α-cristobalite SiO2(101) slab terminated by 4.9 single Si–OH groups per nm² of surface, etch step (*O)3SiF + PF3(g) → (*O)2SiF2 + *OPF2 (PF3 breaking the Si-O back bond), 1.63 nm² surface cell; transition-state theory on HSE06-D3(BJ)//r²SCAN+rVV10 (remark: r2SCAN+rVV10 missed its lab check on barriers); log10 of the reaction rate per free site in s⁻¹ from the gas phase at 1 Torr and 25 °C: -32.1; log10 of the reaction rate per free site in s⁻¹ from the gas phase at 1 Torr and 250 °C: -17.9; log10 of the reaction rate per free site in s⁻¹ from the gas phase at 1 Torr and 600 °C: -10.1; log10 k (k in s⁻¹, reaction from the adsorbed state, 25 °C): -25.8; log10 k (k in s⁻¹, reaction from the adsorbed state, 250 °C): -9.8; log10 k (k in s⁻¹, reaction from the adsorbed state, 600 °C): -1.3
a shorted capacitor of polar (Pca21) Hf0.5Zr0.5O2 (001) between TiN(110) electrodes, 8 cation planes thick, ordered alloy, rock-salt TiN strained to fit the film, abrupt single-domain model, polarization counted from cubic fluorite; r²SCAN+rVV10 (remark: the same calculation in HSE06 missed its lab check); n-type Schottky barrier with polarisation pointing away from the interface: 1.84 eV; electron Schottky barrier height with polarization pointing toward the interface: 0.71 eV; p-type SBH (polarization away from the interface): 2.74 eV; hole SBH at the interface on the head side of the polarization vector: 3.87 eV
fluorinated bixbyite In2O3(111) with a bridging fluorine density of 3.4 × 10¹⁴ cm⁻², surface In atom (bonded to 5 O; 1.5 Å below the surface's top heavy atom; one of 6 alike); PBEsol ΔSCF on r²SCAN+rVV10 geometries (remark: its lab check passed, but had no case like this); In 3d5/2 binding energy shift relative to the substrate peak: 0.46 eV
the reaction Co(iPr-dad)* → Co* + iPr-dad* on Co/Si-terminated CoSi(100), iPr-dad: 1,4-diisopropyl-1,4-diazabutadiene; r²SCAN+rVV10//rev-vdW-DF2 (remark: the same calculation in rev-vdW-DF2 missed its lab check; the energy of spin polarization is rev-vdW-DF2's; the barrier may be too low, as DFT didn't follow the whole path; a much lower path may exist; the slab's lower magnetic state isn't used); ETS − EIS, with the adsorbed reactant as initial state: 2.03 eV
bare, unpassivated NiSi(010) (space group No. 62, Pnma setting, b shortest), surface Si atom (bonded to 4 Ni and Si, and to F of the adsorbate; 0.1 Å above the adsorbate-free surface's top heavy atom) beside reacted HF (split into F (on Si) and H (on Si)), θ = 0.89 nm⁻²; PBEsol ΔSCF on r²SCAN+rVV10 geometries (remark: its lab check passed, but had no case like this; the thin slab distorts; the surface is metastable, as it has a lower form; other products may be lower); Si 2p3/2 core-level binding energy (CLBE, Fermi-level reference, aligned to one measured peak): 100.19 eV; Si 2p3/2 binding energy shift relative to the substrate peak: 0.43 eV
Ir self-diffusion along the coincidence interface of Ir(111) with N-terminated TiN(111), matched at 16:13 surface cells, rotated by 13.9°, TiN strained by 0.8% and 0.8%; r²SCAN (remark: this method missed its lab check; an idealized interface); Ir vacancy formation energy: 0.69 eV; SIA formation energy of Ir: 0.13 eV
free-standing 2H-MoS2 monolayer with La at the Mo site; HSE06 (remark: a charge is only barely stable; such values missed their lab check); (+/0) level relative to the valence band maximum: 0.06 eV; (+/0) level's depth below the conduction band minimum: 2.16 eV; ε(+1/0) − E_vac: -6.31 eV
4H-SiC, Ir at the Si position, 4H, Si(h) site, q = +1; HSE06 (remark: from a small supercell, whose images affect the defect strongly); interatomic separation r(Ir-C) for the 3 C atoms closest to Ir: 1.97 Å; Ir–C stretching force constant for the 3 nearest C neighbors: 13.0 eV/Å²; interatomic distance r(Ir–C) to the 4th closest C atom: 2.00 Å; Ir–C stretching force constant for the 4th nearest C atom: 12.7 eV/Å²
otherwise H-covered Si(110), reaction Ge2H6(g) → Ge2H5* + H* (dissociative adsorption) at two top atoms that surface each other across a trough (bare Si and bare Si), 1.25 nm² cell; transition-state theory on RPBE//r²SCAN+rVV10 (remark: r2SCAN+rVV10 missed its lab check on barriers; a barrierless path may exist); log10 of the reaction rate per free site in s⁻¹ from the gas at 1 Torr and 400 °C: -1.1; log10 of the reaction rate per free site in s⁻¹ from the gas at 1 Torr and 600 °C: -0.5; log10 of the reaction rate per free site in s⁻¹ from the gas at 1 Torr and 800 °C: -0.1; log10 of the reaction rate per free site in s⁻¹ from the gas at 1 Torr and 1000 °C: 0.3
association complex formed by Ta(CH3)3Cl2 and BH3 in the gas phase before they exchange ligands to yield TaH(CH3)2Cl2 and BH2CH3, multiplicity: singlet; ωB97M-V//ωB97X-D3(BJ) (remark: not checked against measurements); ΔH_298 with respect to the isolated reactants: -56.6 kJ mol⁻¹
clean Ir(111) surface, C atom (bonded to F and 2 C, and to Ir of the surface; one of 2 alike) of intact adsorbed hexafluorobutadiene, θ = 0.98 nm⁻²; PBEsol ΔSCF on r²SCAN+rVV10 geometries (remark: not checked against measurements); core-level C 1s binding-energy shift (relative to C bonded to 2 C and F in gaseous C4F6, after adding the adsorbate-free surface's work function): -2.94 eV
ZB GaAs, Ga vacancy adjacent to an As vacancy, charge +1, spin 1/2, about Cs symmetry, nucleus: Ga with 4 As at 2.45 to 2.47 Å, 2.45 Å from the atom with the most spin; r²SCAN on HSE06 geometries (remark: sensitive to the k-mesh; the isotropic part lacks core polarization; in a test radical the isotropic part was over 25% off the all-electron value); A_iso(⁶⁹Ga): -37.6 MHz; b(⁶⁹Ga) (axial hf term, A∥ = a + 2b): 2.45 MHz
one Pd atom on free-standing monolayer GaS with one S vacancy in the upper face, where it lands from below; r²SCAN+rVV10 (remark: this method missed its lab check); height relative to the layer mid-plane (negative below): -3.04 Å
CoSi2 (Fm-3m), free-standing (111) slab, 1.84 nm thick,, 18 atomic planes, both surfaces ending in Si 0.77 Å above the adjacent Co plane as cut, ordered N overlayer adsorbed on the upper surface at a coverage of 8.2 atoms nm⁻²; RPBE on rescaled r²SCAN geometries; Fermi-level DOS normalized per conductor atom: 0.400 states/(eV atom)
reduced-density amorphous InGaZnO4 (ρ = 5.24 g cm⁻³), Zn atom (bonded to 4 O at 1.92 to 2.20 Å), quenched, defect-free, sample ID 8; r²SCAN (remark: such values missed their lab check; a learned potential made the glass); C_Q (e²qQ/h) of ⁶⁷Zn: 37.9 MHz; ηQ: 0.22
a-TiO2 slab with 4.1 surface OH per nm², reaction O-[C3H9Si]* + Ti(NMe2)4 → O-Ti(NMe2)3* + [C3H9Si]NMe2 (Ti(NMe2)4 = tetrakis(dimethylamido)titanium) at a full inhibitor layer of (dimethylamino)trimethylsilane (bound by SiMe3(NMe2) + H* → SiC3H9* + C2H7N; 3.4 per nm²), 1.46 nm² supercell; r²SCAN+rVV10 (remark: not checked against measurements; one patch of a glass that a learned potential made); ΔEr for forming the adsorbed products from the non-interacting reactants: 0.25 eV
perovskite superlattice with SrTiO3 and SrZrO3 layered parallel to the (111) plane, layers 1 and 3 cation planes thick, unstressed P21/c cell, pseudo-cubic axes ordered a ≤ b ≤ c, one domain at 0 K, strain held fixed; LDA (remark: not checked against measurements; omits the quantum motion that keeps real SrTiO3 non-polar); static relative permittivity εr (lowest principal value): 41.7; middle eigenvalue of ε_static: 50.6; static relative permittivity εr (maximum principal value): 51.0
Mg and Hf co-doped wurtzite AlN (16.7% and 16.7% of cation sites, respectively), single-domain (0001) epitaxial film, 0% biaxial strain, alloy modeled by one Al32Mg8Hf8N48 SQS; r²SCAN+rVV10 (remark: not checked against measurements); elastic tensor component C11: 313 GPa; elastic tensor component C12: 140 GPa; elastic tensor component C13: 122 GPa; elastic tensor component C33: 232 GPa; elastic tensor component C44: 101 GPa
amorphous In-Ga-Zn-O (In:Ga:Zn = 2:2:1), Ga atom (neighbours O at 1.82, 1.84, 1.85 and 1.87 Å; nearest metal Ga at 3.16 Å), quenched, defect-free, sample ID 3; r²SCAN (remark: not checked against measurements; a learned potential made the glass); Ga 1s XPS binding energy shift (initial-state approximation) referenced to the mean of all Ga sites in the defect-free film: -0.16 eV
aluminum–germanium co-doped tetragonal Hf0.5Zr0.5O2 (P42/nmc), on 6.25% and 3.12% of cation sites respectively, with 1.56% of O sites vacant as compensation, σ = 0, single SQS configuration, Zr15Hf14Al2GeO63; HSE06 (remark: not checked against measurements; the tetragonal cell is distorted, and is tetragonal only on average); calculated band gap Eg (counting any defect levels): 5.7 eV
bare TiN(100), reaction Ru(EtCp)2 → C14H17Ru* + H* (by C-H scission, on the surface's metal atoms; Ru(EtCp)2 = bis(ethylcyclopentadienyl)ruthenium) at a full inhibitor layer of butylphosphonic acid (bound by BuPO3H2 → PC4H10O3* + ½ H2; 5.6 per nm²), 1.78 nm² cell, gas at 10 Pa; transition-state theory on rev-vdW-DF2//r²SCAN+rVV10 (remark: not checked against measurements; a surface atom is drawn up, over an unknown barrier; from a constrained structure, not a true saddle; its electronic state is in doubt; the final products' energy is unknown; with estimated vibrations); log10 of the net rate per site in s⁻¹ at 150 °C, ignoring competing reactions: -115.7; log10 of the net rate per site in s⁻¹ at 250 °C, ignoring competing reactions: -93.8; log10 of the net rate per site in s⁻¹ at 350 °C, ignoring competing reactions: -78.8
alpha-Al2O3, Cu at the Al position, charge +1, spin 1/2, about C1 symmetry, nucleus: O with 1 Cu at 1.86 Å and 3 Al at 1.90 to 2.05 Å, 1.86 Å from the atom with the most spin; r²SCAN on HSE06 geometries; oxygen-17 quadrupole coupling constant (QCC): -8.56 MHz; ∫(ρ↑ − ρ↓) dV over the atom's Voronoi cell: -0.023 electrons
reaction Ru(PhEt)(chd)* → Ru(PhEt)* + chd* on Ru(10-15), PhEt: ethylbenzene, chd: 1,3-cyclohexadiene; RPBE//rev-vdW-DF2; apparent activation barrier, referenced to the gas-phase reactant: -1.77 eV
thermal ALD of Mo on Mo(110) from Mo(C6H6)2, then N2H4, doses: 10 Pa for 2 s then 100 Pa for 10 s, with 5 s purges; a mean-field microkinetic model on optB88-vdW//rev-vdW-DF2 (worse than guessing on published processes) (remark: this model missed its lab check; the model has no sink for the precursor's carbon, so any that stays limits growth; saturation is unsure, as dense layers rebuild the surface; no growth of Mo, with solid MoN favoured; that may be false, as this functional puts deposition too far uphill; not yet steady; the lack of growth may be false, as a ligand can't leave in the model); net growth per cycle of molybdenum at a deposition temperature of 100 °C: 0.00 atoms/nm²